hydroxylated monoclinic ZrO2(-111), with 4.5 bridging OH per nm², reaction O-H* + Hf(NMe2)4 → O-Hf(NMe2)3* + HNMe2 (Hf(NMe2)4 = tetrakis(dimethylamido)hafnium) at a full inhibitor layer of butanethiol (bound by BuSH + OH* → C4H9S* + H2O; 3.0 per nm²), less one molecule per cell,, 1.33 nm² cell / HSE06-D3(BJ)//r²SCAN+rVV10 (remark: not checked against measurements; the separated products may be too high) / reaction energy (from the separated reactants to the separated products) -1.02 eV
Si, point defect Si$_{i}$, in its lowest form at each charge / DFT (r2SCAN) / relaxation volume (charge -1, Fermi level at the valence band top) 10.6 Å³ / relaxation volume (charge -1, Fermi level at the conduction band bottom) 13.5 Å³ / slope of the formation energy with tensile biaxial strain in the (001) plane (charge -1, Fermi level at the valence band top, minimum over orientations) -96 meV/% / slope of the formation energy with tensile biaxial strain in the (001) plane (charge -1, Fermi level at the valence band top, maximum over orientations) -53 meV/% / slope of the formation energy with tensile strain under uniaxial stress along [110] (charge -1, Fermi level at the valence band top, minimum over orientations) -85 meV/% / slope of the formation energy with tensile strain under uniaxial stress along [110] (charge -1, Fermi level at the valence band top, maximum over orientations) 36 meV/%
Si-O bond-breaking step in the wet etch of Si(OSiH$_{3}$)$_{2}$(CH$_{3}$)-OSiH$_{3}$ (cluster model of an organosilicate low-k dielectric) by aqueous OH⁻ with N(CH$_{3}$)$_{4}$⁺, 3 further explicit waters, etchant at 1 mol/L, its parts already together, associative path / ωB97M-V/SMD//B3LYP-D4 (remark: this method missed its lab check) / electronic energy of the reactant complex relative to the separated reactants -37.2 kJ/mol / electronic energy of the first transition state relative to the separated reactants (Si-O forms) -24.8 kJ/mol / electronic energy of the intermediate relative to the separated reactants (adduct) -72.4 kJ/mol / electronic energy of the second transition state relative to the separated reactants (Si-O breaks) -52.6 kJ/mol / electronic energy of the product complex relative to the separated reactants -80.7 kJ/mol
polar orthorhombic (Pca21) HfO$_{2}$ with Ca on 6.25% of the cation sites and Mo on 6.25% of the cation sites, stress-free, one quasi-random Hf28Ca2Mo2O64 cell, single domain, axis 1 the long one and 3 along the polarization as counted from fluorite / DFT-PBEsol (remark: not checked against measurements) / piezoelectric constant e33 -1.49 C/m² / piezoelectric constant e31 -2.11 C/m² / piezoelectric constant e32 -1.60 C/m² / piezoelectric constant e15 -0.28 C/m² / piezoelectric constant e24 0.74 C/m²
amorphous In-Zn oxide (In:Zn = 1:1), Zn atom (bonded to 4 O; 3.00 Å from the defect) at an O vacancy (charge +2; the missing O was bonded to 1 In and 3 Zn; nearest metals Zn at 2.3 Å, Zn at 2.3 Å, Zn at 2.5 Å, In at 2.5 Å and Zn at 3.0 Å) / DFT (r2SCAN) (remark: such values missed their lab check; a learned potential made the glass) / quadrupole coupling C_Q of ⁶⁷Zn 20.5 MHz / field-gradient asymmetry η 0.56
the gas-phase dissociative ionization e⁻ + ZnEtPh → ZnPh⁺ + C2H5 + 2 e⁻ / r²SCAN-D4//ωB97X-D3(BJ) (remark: not checked against measurements) / thermochemical threshold energy at 0 K 9.81 eV
amorphous SiO$_{2}$ surface with an OH density of 4.1 nm⁻², reaction AlMe3 → AlC2H6* + CH3* (AlMe3 = trimethylaluminium), 1.45 nm² cell / HSE06-D3(BJ)//r²SCAN+rVV10 (remark: not checked against measurements; one patch of a glass that a learned potential made; the slab has a lower form) / reaction energy (from the separated reactants to the adsorbed products) -2.66 eV
the gas-phase reaction MoCl5(SMe2) → MoCl5 + Me2S / a collision-limit estimate on ωB97M(2)//PBE0-D3(BJ) (remark: not checked against measurements) / log10 of an upper bound on the high-pressure rate constant in s⁻¹ (200 °C) 8.6 / log10 of an upper bound on the high-pressure rate constant in s⁻¹ (300 °C) 10.3 / log10 of an upper bound on the high-pressure rate constant in s⁻¹ (400 °C) 11.5
H interstitial in 1:3:2 (In:Ga:Zn) amorphous In-Ga-Zn oxide, charge +1, as a hydroxyl whose O is bonded to Zn at 2.03 Å, In at 2.11 Å, Zn at 2.23 Å, with the next O 2.35 Å from H / DFT (r2SCAN) (remark: a learned potential made the glass; this method's wavenumbers just missed their lab check) / harmonic O-H stretch wavenumber 3715 cm-1 / O-H bond length 0.967 Å / Bader charge of H 0.56 e
amorphous 3:1:1 indium-gallium-zinc oxide, In atom (with a share of the trapped electrons; neighbours O at 2.06, 2.07, 2.18 and 2.18 Å; nearest metal In at 2.72 Å; 2.48 Å from the defect) at interstitial H (charge -1; as a hydroxyl; nearest metals Ga at 2.3 Å, In at 2.5 Å, In at 2.5 Å, In at 2.8 Å and Ga at 2.9 Å) / HSE06 ΔSCF on r²SCAN geometries (remark: not checked against measurements; a learned potential made the glass; it may ionize in a larger cell; metals trap two of the electrons, and in HSE06 such forms are almost never as stable as charge +1; includes a lasting rearrangement of the glass; without the cell's charged background, about 0.2 eV higher per unit of positive charge) / core-level In 3d binding-energy shift (relative to its element's mean in the defect-free film) -0.69 eV
isolated slab with 2 metal-atom layers built from bulk ferroelectric Pca21 HfO$_{2}$ in the (100) orientation, polar axis c, in-plane lattice relaxed, with areas as cut, bare / r²SCAN+rVV10 (remark: not checked against measurements; the film left that phase as it relaxed, and what it became depends on the search) / excess energy per surface area (mean of both faces, relative to the crystal) 1.127 J/m² / energy relative to the bulk monoclinic (P21/c) phase 933.5 meV per cation / magnitude of the difference between its faces' vacuum levels 0.00 eV
Hf_Se point defect in suspended monolayer 2H-WSe$_{2}$ / r²SCAN+rVV10 (remark: a lower bound, as the guest's own compounds aren't counted; not checked against measurements) / formation energy when neutral (W-rich, with Hf from hcp Hf) 2.25 eV / formation energy when neutral (Se-rich, with Hf from hcp Hf) 3.06 eV
Ni(C$_{9}$H$_{6}$NO)(H$_{2}$O)$_{4}$⁺ (aq), octahedral, triplet, ligand bound by 1 phenolic O and 1 ring N; ligand, in any protonation state: 8-hydroxyquinolinate / ωB97M-V/SMD//B3LYP-D4 with no outer waters / HOMO energy -7.661 eV / LUMO energy (may be a diffuse state) 0.218 eV / continuum solvation energy -294.5 kJ/mol / dipole moment (about the center of mass) 11.61 D
non-crystalline Al$_{3}$O$_{3}$N, one H2 molecule / transition-state theory on r²SCAN on r²SCAN+rVV10 geometries (remark: not checked against measurements; a learned potential made the glass; for the intact gas, which may also react with the glass; uncertain by an order of magnitude or more; a real film may be far more permeable) / log10 of the permeability in mol/(m s Pa) (dilute gas, 25 °C, median over 5 cells) -55.7 / log10 of the permeability in mol/(m s Pa) (dilute gas, 200 °C, median over 5 cells) -40.2 / log10 of the permeability in mol/(m s Pa) (dilute gas, 400 °C, median over 5 cells) -32.4
Al$_{3}$Sc in Pm$\bar{3}$m, Nb in solid solution, rich limits set by the pure elements or spontaneous vacancies, ignoring other compounds / optB86b-vdW on r²SCAN geometries (remark: the same calculation in r2SCAN missed its lab check; this route is in doubt) / equilibrium activation energy of diffusion by Al vacancies, from its most stable site (Al-rich) 4.79 eV / equilibrium activation energy of diffusion by Al vacancies, from its most stable site (Sc-rich) 2.00 eV
loss of NH$_{2}$ from AlH(NH$_{2}$)$_{2}$ to give AlH(NH$_{2}$) in the gas phase / CCSD(T)//ωB97X-D3(BJ) (remark: not checked against measurements) / bond dissociation energy at 0 K 4.61 eV